Calculated properties

* Co8FeRu5Ni2 (space group I-42m): DFT-HSE06 (remark: doubtful: it includes the strain energy of another functional's geometry) ΔEf 0.1 eV per atom